| compound | case | functional | remark | defect transition level (-1/-2) above E_V of Al0.25Ga0.75N [eV] | E_c − E(-1/-2), Al0.25Ga0.75N [eV] | ε(-1/-2) − E_VBM, a-SiO2 [eV] | conduction band minimum of amorphous SiO2 minus the (-1/-2) charge transition level [eV] |
|---|---|---|---|---|---|---|---|
| interstitial O near the interface of SiO2 on the polar faces of Al0.25Ga0.75N | 0.4 Å into the amorphous SiO2 from interface 2, the N face, (000-1), of Al0.25Ga0.75N against SiO2, bonded to 1 N + 1 Si at charge +1, bonded to 1 Al + 1 Ga + 1 Si at charge -2 | hybrid DFT (HSE06) | one site in one model; a metastable level; not converged with the cell's size; this method missed its lab check | 2.60 | 1.12 | 3.46 | 4.01 |